Calculations on interstitial Ir in alpha-Al2O3 in R-3c (charge +2, spin 1/2, about Ci symmetry, nucleus: Ir with 6 O at 2.03 to 2.22 Å and 2 Al at 2.29 Å, part of the defect and with the most spin) with r²SCAN on HSE06 geometries (remark: transition-metal guests' couplings missed their lab check; the orbital term is left out, and may be large; the isotropic part lacks core polarization; in a test radical the isotropic part was over 25% off the all-electron value) yield an anisotropic ¹⁹³Ir hyperfine constant b (A∥ = a + 2b) of 16.4 MHz.